First-principles data

hybrid DFT (HSE06) run on defect complex of an oxygen vacancy and an added sulfur atom near the a-SiO2/a-InGaZnO4 heterointerface, at a depth of 0.8 Å in amorphous InGaZnO4 from interface 1 (remark: one site in one model; one charge is only metastable; the passivant doesn't stay bonded at the defect; includes a wider rearrangement of the stack; an unsure charge correction; its depth differs with its charge; this method missed its lab check) finished: ε(+6/+5) − E_VBM, a-InGaZnO4 = 4.39 eV